Simulation summary

Q: What does MACE-MPA-0 (machine-learned potential) give for SrTaSb2 (space group R-3m)?
A: The bulk elastic modulus is 55 GPa.

Task: estimate the PET-OMAD-S (machine-learned potential) result for alpha-Mg₂V₂O₇.
Answer: lowest zone-center optical phonon frequency (negative if imaginary) 110.6 1/cm

Task: estimate the PET-OMat-S (machine-learned potential) result for K2AgBr7 (space group I4/mmm).
Answer: ΔH_f -0.9 eV/atom

Task: estimate the MS-B86bl result for Ni6CuAgGa4 (space group I4/mmm) (+3% biaxial strain in the (100) plane).
Answer: DOS near E_F (about ±0.4 eV) 0.512 states/eV per atom

Q: What does r2SCAN+D3(BJ) give for triclinic C₁₂H₁₂N₂Se₂ (space group P1̄)?
A: The calculated lowest direct bandgap is 2.187 eV.

Task: estimate the HSE06 hybrid DFT result for rhombohedral FrCrTe₂ (space group R3̄m) (in the FrCrSe₂ lattice).
Answer: elastic stiffness c44 51.56 GPa, largest single-site spin moment (m_max) 3.269 μB, Poisson's ratio (Voigt–Reuss–Hill average) 0.316, longitudinal sound velocity v_l (polycrystalline) 3.959 km/s, speed of sound (shear waves, polycrystal) 2.052 km/s and Debye temperature from elastic constants 227.7 K

Q: What does rev-vdW-DF2 give for monoclinic MgAs₄Se₈ (space group C2/m)?
A: The mean atomic volume is 25 Å3/atom.

Q: What does HSE06 hybrid DFT give for monoclinic Pb₇STe₆ (space group C2/m) (under biaxial strain of -0.5% in the (001) plane)?
A: The calculated bandgap is 1.0 eV.

Task: estimate the GGA-PBEsol result for tetragonal Al₃Mo₂Cu (space group P4/mmm) (under biaxial strain of -1% in the (001) plane).
Answer: DOS near E_F (about ±0.2 eV) 0.562 states/eV per atom, E(ε) − E(0) 2.191 meV/atom and half-trace of the in-plane stress tensor (compression negative) -2.389 GPa

Q: What does PET-OMAD-S (machine-learned potential) give for Cu3Au-type VIr₃ (under 2 GPa pressure)?
A: The bulk elastic modulus is 328 GPa.

Q: What does PET-OMat-S (machine-learned potential) give for orthorhombic Pb₄Sn₃S₇ (space group Imm2)?
A: The ΔH_f is -0.5 eV/atom.

Task: estimate the PBEsol+DMFT result for FePd8Cu2 (space group C2/m) (-2% biaxial strain in the (001) plane).
Answer: largest paramagnetic-state d-shell local moment at long times 3.016 μB and largest instantaneous d-shell magnetic moment 3.119 μB

Q: What does B1WC give for orthorhombic C₃H₂₀N₄Se₁₀ (space group Fmm2)?
A: The calculated lowest direct bandgap is 2.097 eV.

Q: What does MACE-MPA-0 (machine-learned potential) give for K4In4As3P (space group P1)?
A: The mean atomic volume is 32 Å3/atom.

Task: estimate the HSE06 hybrid DFT result for monoclinic Nb₂BiS₆ (space group C2/m).
Answer: calculated bandgap 0.0 eV

Q: What does HSE06 hybrid DFT give for tetragonal Ag₂CoSiTe₄ (space group I4̄) (remark: not the ground state)?
A: The magnetization M is 0.4 Bohr magnetons per atom.

Q: What does DFT-LDA give for cubic SrTiIrAl (space group F4̄3m)?
A: The G_VRH is 18.22 GPa, the Hill Young's modulus E_H is 52.10 GPa, the elastic stiffness c11 is 179.7 GPa, the elastic stiffness c12 is 96.38 GPa and the elastic stiffness c44 is 9.68 GPa.

Task: estimate the HLE16 result for hexagonal NaGaPH (space group P6₃mc).
Answer: median of the energy distribution of optical transitions 5.454 eV

Task: estimate the DFT-LDA result for rhombohedral Au₂Al₂C₃ (space group R3m) (under 3 GPa pressure).
Answer: calculated bandgap 0.0 eV

Q: What does OFR2 give for hexagonal Sc₆NiPt₃Cu₆ (space group P6̄) (under 6 GPa pressure)?
A: The calculated bandgap is 0.0 eV.

Q: What does HSE06 hybrid DFT give for cubic Mn₇Ru (space group Im3̄m) (remark: doubtful)?
A: The bulk elastic modulus is 63 GPa.

Q: What does r2SCAN meta-GGA give for monoclinic Sr₃SnGe₅P₆ (space group Cm)?
A: The mean atomic volume is 23 Å3/atom.

Task: estimate the PET-OMat-S (machine-learned potential) result for monoclinic Mg₂PbSnSe₄ (space group P2/m).
Answer: lowest zone-center optical phonon frequency (negative if imaginary) 45.33 1/cm

Q: What does PET-OMat-S (machine-learned potential) give for orthorhombic KLaAs (space group Imm2) (remark: without LO-TO splitting)?
A: The ω_max(Γ) is 174 1/cm.

Q: What does HSEsol give for cubic BeHg₃S₄ (space group P4̄3m)?
A: The calculated lowest direct bandgap is 1.503 eV and the hole effective mass (harmonic mean over directions) is 0.834 mₑ.

Task: estimate the GLLB-SC result for rhombohedral MgPbSSe (space group R3m) (under uniaxial strain of -2.4% in the [0001] direction).
Answer: calculated lowest direct bandgap 1.978 eV

Q: What does HSE06 hybrid DFT give for PbHgS2 (space group P21/m)?
A: The calculated lowest direct bandgap is 1.453 eV and the hole effective mass (harmonic mean over directions) is 0.752 mₑ.

Q: What does PET-OMat-S (machine-learned potential) give for Cs4RbKAs2 (space group P-62m)?
A: The lowest zone-center optical phonon frequency (negative if imaginary) is -29.74 1/cm.

Task: estimate the PET-OMat-S+D3(BJ) (machine-learned potential) result for trigonal HfZr₂Se₆ (space group P3̄1c).
Answer: bulk elastic modulus 41 GPa

Q: What does GGA-PBEsol give for Cu4Hg2SiGeS4Se4 (space group P1) (-2.4% biaxial strain in the (010) plane, other dimensions held) (remark: doubtful: two programs disagree under PBEsol)?
A: The E(ε) − E(0) is 13.96 meV/atom.

Q: What does GW (G0W0 from r2SCAN) give for triclinic CsH₅P₂O₈ (space group P1̄) (under biaxial strain of -1.5% in the (100) plane)?
A: The calculated lowest direct bandgap is 8.989 eV.

Task: estimate the HSE06+D3(BJ) result for trigonal TiNb₃S₈ (space group P3̄m1) (under biaxial strain of -3% in the (0001) plane).
Answer: DOS near E_F (about ±0.4 eV) 0.288 states/eV per atom